Calculated properties

Ba<sub>2</sub>SnTe<sub>5</sub> (barium tin telluride) (Pnma, No. 62) / r2SCAN+rVV10 / rigidity modulus: 19 GPa / elastic modulus: 46 GPa